Calculated properties

Calculations on a nanosheet of monoclinic InTaOBr$_4$ (C2, monoclinic) (4L) with DFT-LDA yield a computed band-gap energy of 0.8 eV.
Calculations on monoclinic V$_5$Pd$_7$(100) (C2/m, monoclinic) (12.2 Å thin film) with hybrid DFT (HSE06) yield a computed band-gap energy of 0.0 eV.
Calculations on rhombohedral InBiSe$_2$(10$\bar{1}$0) (R$\bar{3}$m, rhombohedral) (6.1 Å thin film) with HISS+SOC yield a computed band-gap energy of 0.7 eV.
Calculations on Ti2GaSn3 (Pm) with DFT (r2SCAN) yield a computed band-gap energy of 0.0 eV.
With LAK, we obtain for monoclinic KIrTe$_2$ (C2/m, monoclinic) a computed band-gap energy of 1.2 eV.
With DFT (r2SCAN), we obtain for hexagonal Zr$_3$Co$_2$PdAl$_3$(10$\bar{1}$0) (P$\bar{6}$2m, hexagonal) (6.0 Å thin film) a computed band-gap energy of 0.0 eV.
With HSEsol, we obtain for tetragonal Fe$_2$PtNi(100) (I$\bar{4}$m2, tetragonal) (3.7 Å thin film) a computed band-gap energy of 0.0 eV.
Calculations on tetragonal MnCu$_4$S$_5$ (I$\bar{4}$, tetragonal) with hybrid DFT (HSE06) yield a computed band-gap energy of 0.0 eV.
With DFT (r2SCAN), we obtain for the (11-20) surface of Sr2CuSi (R3m) (8.3 Å film) a computed band-gap energy of 0.0 eV.
With DFT-LDA, we obtain for CuIn2Se3Cl (Cm) a computed band-gap energy of 0.3 eV.
Calculations on trigonal PdAuSnSb(11$\bar{2}$0) (P3m1, trigonal) (4.2 Å thin film) with DFT-LDA yield a computed band-gap energy of 0.0 eV.
With HISS+SOC, we obtain for monoclinic LaPdAuSn$_2$(010) (P2$_1$/m, monoclinic) (6.9 Å thin film) a computed band-gap energy of 0.0 eV.
With DFT (PBEsol), we obtain for rhombohedral CdHg$_3$ZnTe$_5$ (R3m, rhombohedral) a computed band-gap energy of 0.0 eV.
Calculations on tetragonal HfTiMoNi(110) (P4mm, tetragonal) (4.5 Å thin film) with hybrid DFT (HSE06) yield a computed band-gap energy of 0.0 eV.
With HSE03, we obtain for orthorhombic SrMgPtGa$_2$(100) (Imm2, orthorhombic) (6.5 Å thin film) a computed band-gap energy of 0.0 eV.
With hybrid DFT (HSE06), we obtain for the (110) surface of WAg (Cmme) (10.3 Å film) a computed band-gap energy of 0.0 eV.
Calculations on monoclinic Ba$_3$IrO$_6$(010) (C2/m, monoclinic) (12.0 Å thin film) with hybrid DFT (HSE06) (remark: not the ground state) yield a computed band-gap energy of 1.7 eV.
Calculations on monoclinic BiGaO$_3$(001) (P2$_1$/c, monoclinic) (11.3 Å thin film) with DFT (r2SCAN) yield a computed band-gap energy of 3.4 eV.
With MS2, we obtain for cubic NbIrPb (F$\bar{4}$3m, cubic) a computed band-gap energy of 0.9 eV.
With hybrid DFT (HSE06), we obtain for tetragonal LaY$_3$AgAu (I4/mmm, tetragonal) a computed band-gap energy of 0.0 eV.
With HSE12s, we obtain for orthorhombic dibarium silicide (Ba$_2$Si) (Pnma, orthorhombic) a computed band-gap energy of 0.3 eV.
Calculations on monoclinic KAl$_2$NbO$_6$ (C2/c, monoclinic) with hybrid DFT (HSE06) yield a computed band-gap energy of 5.8 eV.
Calculations on tetragonal IrCo(001) (I4$_1$/amd, tetragonal) (7.4 Å thin film) with hybrid DFT (HSE06) yield a computed band-gap energy of 0.0 eV.
Calculations on the (001) surface plane of cubic calcium hexafluorotitanate (CaTiF$_6$) (Fm$\bar{3}$m, cubic) (4.1 Å thin film) with SOGGA yield a computed band-gap energy of 4.6 eV.
Calculations on Au4InSn2 (Pbam) with hybrid DFT (HSE06) yield a computed band-gap energy of 0.0 eV.
With DFT (r2SCAN), we obtain for rhombohedral HgZnSSe(11$\bar{2}$0) (R3m, rhombohedral) (8.1 Å thin film) a computed band-gap energy of 1.5 eV.
With DFT (PBEsol), we obtain for a thin film exposing the (110) face of LaCu$_2$SnSb (~9 Å thick ({100} of the parent tetragonal lattice), outermost Cu replaced by Au) a computed band-gap energy of 0.0 eV.
With hybrid DFT (HSE06), we obtain for a thin film exposing the (11$\bar{2}$0) face of Ca$_2$LaAg$_2$Ge$_2$ (~11 Å thick, indexed on the ordered crystal's axes) a computed band-gap energy of 0.0 eV.
Calculations on tetragonal Ir$_2$AuSi$_2$(101) (I4/mmm, tetragonal) (10.4 Å thin film) with hybrid DFT (HSE06) yield a computed band-gap energy of 0.0 eV.
Calculations on monoclinic Y$_3$LuS$_4$Te$_2$ (C2, monoclinic) with hybrid DFT (HSE06) yield a computed band-gap energy of 2.6 eV.
With DFT (PBEsol), we obtain for tetragonal MgInAl (P4/nmm, tetragonal) a computed band-gap energy of 0.0 eV.
Calculations on monoclinic Na$_2$HOBr(010) (P2$_1$/m, monoclinic) (5.6 Å thin film) with DFT (PBEsol) yield a computed band-gap energy of 2.9 eV.